Simulation summary

crystal	symmetry	case	functional	thermoelectric power at an electron density of 10¹⁸ cm⁻³ and 300 K for a relaxation time inversely proportional to the density of states [μV K⁻¹]	thermoelectric power at a hole density of 10¹⁸ cm⁻³ and 300 K for a relaxation time inversely proportional to the density of states [μV K⁻¹]
MgP2Sn	I-42d	temperature: 300, bands: hse06, doping: 18	Boltzmann transport with scattering in proportion to the density of states (r2SCAN's bands fitted to HSE06's, with spin-orbit coupling)	-213	354
BeHgTe2	I-42d	temperature: 300, bands: hse06, doping: 18	Boltzmann transport with scattering in proportion to the density of states (r2SCAN's bands fitted to HSE06's, with spin-orbit coupling)	-210	370